Zr5Al in Cmmm
functional: HSE06
ΔHf: -0.16 eV/atom

WGeSi in I4mm
functional: PBEsol
ΔHf: -0.21 eV/atom

PbNi2Ti in Fm-3m
functional: PBEsol
ΔHf: -0.17 eV/atom

ZnCdMgO3 in R3m
functional: PBEsol
ΔHf: -1.68 eV/atom

Ti2NbAl9 in P-3m1
functional: PBEsol
ΔHf: -0.34 eV/atom

Zn2Ba3P4 in C2/m
functional: LAK
remark: doubtful: it includes the strain energy of another functional's geometry
ΔHf: -0.97 eV/atom

Zn6S5O in Pm
functional: HSE06
ΔHf: -1.00 eV/atom

MnCo4Fe in P3m1
functional: AM05
remark: doubtful: it includes the strain energy of another functional's geometry
ΔHf: 0.14 eV/atom

ScZn2 in P6/mmm
functional: BEEF-vdW
ΔHf: -0.35 eV/atom

SnInSe3 in P-31m
functional: PBEsol+D3(BJ)
ΔHf: -0.34 eV/atom

ScFe2MoN in P4/mmm
functional: r2SCAN
remark: not the ground state
ΔHf: -0.15 eV/atom

ordered CdS0.25Te0.25Se0.5 in Pc
functional: r2SCAN
ΔHf: -0.72 eV/atom